compound	case	functional	remark	result
bare W(110)	reaction HfCp(NMe2)3 → C11H22HfN3* + H* (by C-H scission; HfCp(NMe2)3 = (cyclopentadienyl)tris(dimethylamido)hafnium) at a full inhibitor layer of thiophene (bound by thiophene → C4H4S*; 2.7 per nm²), less one molecule per cell,, 1.48 nm² cell	rev-vdW-DF2//r2SCAN+rVV10	not checked against measurements	energy change of reaction from isolated reactants to adsorbed products -1.75 eV
reaction Hf(N(CH3)2)(NH2)* → Hf(HN(CH3)2)(NH)* on Hf/N-terminated HfN(100)	-	r2SCAN+rVV10//rev-vdW-DF2	this method puts whole depositions too far uphill; the program warned about an electronic state	ΔE_rxn (species adsorbed separately) 1.27 eV
decomposition of adsorbed SiCl2OC(CH3)(CHC(CH3)(O)) to adsorbed SiClOC(CH3)(CHC(CH3)(O)) and an adsorbed chlorine atom on the silicon-terminated (011) surface of PtSi (indexed with b < a < c)	-	RPBE//rev-vdW-DF2	not checked against measurements	ΔE_rxn (species adsorbed separately) -0.32 eV
the reaction Ta(NH)F4* → TaNF4* + H* on N-terminated ε-TaN(10-11)	-	RPBE//rev-vdW-DF2	this method puts whole depositions too far uphill	ΔE_rxn (species adsorbed separately) -0.91 eV
the reaction CH2C(CH2)N* → CH2CN* + CH2* on Cu(111)	-	optB88-vdW//rev-vdW-DF2	not checked against measurements	ΔE_rxn (species adsorbed separately) 0.78 eV
cyclo[C(CHCH2)CHCHCHCH]_ad + O_ad → cyclo[C(CHCH)CHCHCHCH]_ad + OH_ad on the (0001) surface of Co	-	optB88-vdW//rev-vdW-DF2	not checked against measurements	ΔE_rxn (species adsorbed separately) 0.33 eV
α-cristobalite SiO2(101) with 4.9 single silanols per nm²	reaction O-SiH(NMe2)2* → O-SiH(NMeCH2)* + HNMe2 (hydrogen transfer between ligands; following O-H* + SiH(NMe2)3 → O-SiH(NMe2)2* + HNMe2; the grafted Si is bonded to one O of the surface), 1.63 nm² cell	RPBE//r2SCAN+rVV10	not checked against measurements; other bonds change too	reaction energy with products at infinite separation 1.79 eV; ΔE(ads. products), pre-desorption reaction energy 1.39 eV; ΔE_des of the gaseous product 0.40 eV
clean GaN(10-10)	reaction Al (adatom) + Ga (top layer) → Al (top layer) + Ga (adatom) (an adatom's exchange into the top layer), 1.32 nm² cell	RPBE//r2SCAN+rVV10	not checked against measurements	energy of reaction -1.74 eV
the reaction SiHOC(CF3)(CHC(CF3)(O))* → hfac* + SiH* on Rh(211)	hfac: hexafluoroacetylacetonate	optB88-vdW//rev-vdW-DF2	not checked against measurements	ΔE_rxn (species adsorbed separately) -0.32 eV
CH3N(ads) → CH2N(ads) + H(ads) on the Ru(0001) surface	-	r2SCAN+rVV10//rev-vdW-DF2	not checked against measurements	ΔE_rxn (species adsorbed separately) -0.13 eV
SiF2N(CH3)2(ads) → N(CH3)2(ads) + SiF2(ads) on NbSi2(10-12) with Si termination	-	rev-vdW-DF2	not checked against measurements	ΔE_rxn (species adsorbed separately) 0.35 eV
the reaction SiHN(CH3)2* → SiN(CH3)2* + H* on Si-terminated tetragonal MoSi2(112)	-	rev-vdW-DF2	not checked against measurements; the surface itself rearranges	ΔE_rxn (species adsorbed separately) 0.06 eV
dissociation of adsorbed SiI2 into adsorbed SiI and I on the Co/Si-terminated CoSi(100) surface	-	rev-vdW-DF2	not checked against measurements	ΔE_rxn (species adsorbed separately) 0.05 eV
amorphous Al2O3 with 7.2 OH per nm²	reaction Mo(CO)6 → Mo(CO)5* + CO at a full inhibitor layer of (dimethylamino)trimethylsilane (bound by SiMe3(NMe2) + H* → SiC3H9* + C2H7N; 2.7 per nm²), 1.11 nm² cell	optB88-vdW//r2SCAN+rVV10	not checked against measurements; one patch of a glass that a learned potential made; the separated products may be too high; the slab has a lower form	reaction energy between isolated reactants and isolated products 1.33 eV
elementary step C2H5* + O* → C2H4* + OH* on Mo(321)	-	rev-vdW-DF2	not checked against measurements	ΔE_rxn (species adsorbed separately) 0.36 eV
SiCl2OCH(CH2N(CH3)2)(CH3)_ad → SiClOCH(CH2N(CH3)2)(CH3)_ad + Cl_ad on NiSi2(111) (Si termination)	-	rev-vdW-DF2	not checked against measurements	ΔE_rxn (species adsorbed separately) 0.26 eV
amorphous Si3N4 surface with 4.3 NH2 nm⁻² and 4.3 NH nm⁻²	reaction N-H* + Hf(NMe2)4 → N-Hf(NMe2)3* + HNMe2 (Hf(NMe2)4 = tetrakis(dimethylamido)hafnium) at a full inhibitor layer of butanoic acid (bound by nPrCOOH + NH2* → C4H7O2* + NH3; 4.3 per nm²), less one molecule per cell,, 1.16 nm² supercell	r2SCAN+rVV10	not checked against measurements; its edge-sharing tetrahedra may be unusually reactive; one patch of a glass that a learned potential made; the slab has a lower form	energy change of reaction from isolated reactants to adsorbed products 1.06 eV
bare TiN(100)	reaction [C6H18NSi2]* + MoO2Cl2 → Cl* + [C6H18NSi2]MoO2Cl* at a full inhibitor layer of hexamethyldisilazane (bound by SiMe3(NHSiMe3) → Si2C6H18N* + ½ H2; 1.7 per nm²), 1.78 nm² cell	optB88-vdW//r2SCAN+rVV10	not checked against measurements; its electronic state is in doubt	reaction energy between isolated reactants and isolated products -0.14 eV
the reaction AlH(CH3)2Cl* → AlH(CH3)Cl* + CH3* on Al/Rh-terminated RhAl(110)	-	r2SCAN+rVV10//rev-vdW-DF2	this method puts whole depositions too far uphill; a bond is so stretched that an adsorbate may be little more than its pieces	ΔE_rxn (species adsorbed separately) -0.22 eV
pristine α-MoO3(010)	ligand transfer O* + BBr3 → O-BBr2* + Br*, which hands Br to a top Mo atom (originally bonded to 6 O), 1.29 nm² surface cell	RPBE//r2SCAN+rVV10	not checked against measurements; the slab may be too thin	reaction energy with the separated reactants as the zero of energy 1.27 eV
*CHOH → *COH + *H on t-WSi2(112) (tetragonal phase, Si-terminated)	-	optB88-vdW//rev-vdW-DF2	not checked against measurements; the surface itself rearranges	ΔE_rxn (species adsorbed separately) -0.02 eV
the reaction Al(C2H5)2I* → Al(C2H5)2* + I* on Al/Sc-terminated Al3Sc(111)	-	optB88-vdW//rev-vdW-DF2	this method puts whole depositions too far uphill; an adsorbate has partly split	ΔE_rxn (species adsorbed separately) -0.04 eV
H-covered Si(001)-2×1, with its top two layers of Ge	reaction H* + H* → H2(g) (recombinative desorption) at neighbouring atoms of two dimers in one row (Ge-H and Ge-H), 2.36 nm² surface cell	r2SCAN+rVV10	not checked against measurements	reaction energy with products at infinite separation 1.72 eV; ΔE(ads. products), pre-desorption reaction energy 1.68 eV; ΔE_des of the gaseous product 0.04 eV
reaction SiCl* → Cl* + Si* on Ru/Si-terminated CsCl-type RuSi(110)	-	optB88-vdW//rev-vdW-DF2	not checked against measurements	ΔE_rxn (species adsorbed separately) 0.72 eV